Calculated properties

NiIn2 [I4/mcm] | r2SCAN | theoretical density: 8.62 g cm⁻³ | energy above the convex hull of competing phases: 55 meV/atom | atomization energy per atom: 3.29 eV per atom | electronic density of states at the Fermi level N(E$_{F}$): 0.45 per eV per atom
TiO(NO$_{3}$)$_{2}$ [Fdd2, No. 43] | r2SCAN+U+rVV10 | theoretical density: 2.82 g cm⁻³ | energy above the convex hull of competing phases: 73 meV/atom
Rb2BeSiTe2Se2 [C2/c] | r2SCAN+rVV10 | theoretical density: 4.01 g cm⁻³ | energy above the convex hull of competing phases: 30 meV/atom | atomization energy per atom: 3.49 eV per atom
MnNiAl$_{2}$ [P$\bar{3}$m1, No. 164] | r2SCAN | theoretical density: 5.09 g cm⁻³ | energy above the convex hull of competing phases: 59 meV/atom | atomization energy per atom: 4.21 eV per atom | electronic density of states at the Fermi level N(E$_{F}$): 0.55 per eV per atom
CaCdGe2N4 [Pc] | r2SCAN+rVV10 | theoretical density: 5.50 g cm⁻³ | energy above the convex hull of competing phases: 5 meV/atom | atomization energy per atom: 4.37 eV per atom
Hg$_{3}$InAsSF$_{4}$ [P3m1, No. 156] | r2SCAN | theoretical density: 6.92 g cm⁻³ | energy above the convex hull of competing phases: 57 meV/atom | atomization energy per atom: 2.73 eV per atom
AgInSeS [I2$_{1}$2$_{1}$2$_{1}$, No. 24] | r2SCAN+rVV10 | theoretical density: 5.37 g cm⁻³ | energy above the convex hull of competing phases: 5 meV/atom | atomization energy per atom: 3.42 eV per atom
Al$_{4}$CO$_{4}$ [I$\bar{4}$, No. 82] | r2SCAN | theoretical density: 2.91 g cm⁻³ | energy above the convex hull of competing phases: 73 meV/atom | atomization energy per atom: 6.14 eV per atom
NaNbS6 [Cmcm] | r2SCAN | theoretical density: 2.71 g cm⁻³ | energy above the convex hull of competing phases: 197 meV/atom | atomization energy per atom: 3.73 eV per atom
CuAl2-type Mo$_{2}$B | r2SCAN | theoretical density: 9.24 g cm⁻³ | energy above the convex hull of competing phases: 24 meV/atom | atomization energy per atom: 6.14 eV per atom | electronic density of states at the Fermi level N(E$_{F}$): 0.66 per eV per atom [measured: density = 9.31 g/cm³ (X-ray density)]
Pb$_{3}$P$_{4}$O$_{13}$ [P1, No. 1] | r2SCAN | theoretical density: 5.66 g cm⁻³ | energy above the convex hull of competing phases: 4 meV/atom | atomization energy per atom: 5.10 eV per atom
RbTiTe$_{2}$ [R$\bar{3}$m, No. 166] | r2SCAN+rVV10 | theoretical density: 5.17 g cm⁻³ | energy above the convex hull of competing phases: 41 meV/atom | atomization energy per atom: 3.71 eV per atom | electronic density of states at the Fermi level N(E$_{F}$): 0.39 per eV per atom